First-principles data

| Formula | Space group | System | Theory | Root-mean-square displacement of Sr along one axis at 298 K by PBEsol [Å] |
|---|---|---|---|---|
| SrMg$_5$Sn$_3$ | P4/mmm | element: Sr | PBEsol, harmonic | 0.138 |
| SrIn$_2$Ga$_2$ | I4/mmm | element: Sr | PBEsol, harmonic | 0.125 |